* α-cristobalite SiO2(101) with 4.9 OCH3 per nm², surface C atom (bonded to 3 H, and to O of the adsorbate; 0.7 Å above the adsorbate-free surface's top heavy atom) beside reacted H2O (split into CH4O (with CH3 from the slab, with no bond to the surface) and H (on O)), coverage 0.61 per nm²: PBEsol ΔSCF on r2SCAN+rVV10 geometries (remark: its lab check passed, but had no case like this; other products may be lower) core-level C 1s binding energy (from the vacuum level of the adsorbate-free surface, calibrated to one measured line) 291.19 eV
* hydroxylated monoclinic HfO2 (-111) facet with 2.3 terminal OH and 2.3 μ-OH groups per nm², C atom (bonded to 3 H and Al, and to Hf of the surface) of intact adsorbed AlHMe2, coverage 0.76 × 10¹⁴ cm⁻²: PBEsol ΔSCF on r2SCAN+rVV10 geometries (remark: its lab check passed, but had no case like this; a bond of the surface opens) core-level C 1s binding energy (from the vacuum level of the adsorbate-free surface, calibrated to one measured line) 288.32 eV
* hydroxylated m-ZrO2(-111) at a bridging OH coverage of 4.5 nm⁻², C atom (bonded to H and 2 N; C-N 1.33 to 1.34 Å) of intact adsorbed 1,2,4-triazole, coverage 0.75 × 10¹⁴ cm⁻²: r2SCAN ΔSCF on r2SCAN+rVV10 geometries (remark: its lab check passed, but had no case like this) core-level C 1s binding energy (from the vacuum level of the adsorbate-free surface, calibrated to one measured line) 291.78 eV
* adsorbate-free Ir (111) facet, C atom (in C3NiO3; bonded to O and Ni) of the adsorbed product of the step Ni(CO)4 → Ni(CO)3* + CO*, coverage 0.98 × 10¹⁴ cm⁻²: PBEsol ΔSCF on r2SCAN+rVV10 geometries (remark: its lab check passed, but had no case like this; the product may have lower forms) core-level C 1s binding energy (from the Fermi level, calibrated to one measured line) 285.86 eV
* β-Si3N4 (0001) with surface densities of 6.0 nm⁻² for NH2 and 6.0 nm⁻² for NH, C atom (in a molecule with no bond to the surface; bonded to 2 H, C and Ru; one of 2 alike) of intact adsorbed (2,4-dimethylpentadienyl)(ethylcyclopentadienyl)ruthenium, coverage 0.67 × 10¹⁴ cm⁻²: HSE06 ΔSCF on r2SCAN+rVV10 geometries (remark: its lab check passed, but had no case like this) core-level C 1s binding energy (from the vacuum level of the adsorbate-free surface, calibrated to one measured line) 288.39 eV